First-principles data

[r2SCAN+rVV10] Ag2CuTaTe4 in P-42m, (210) surface: surface energy = 0.57 J m-2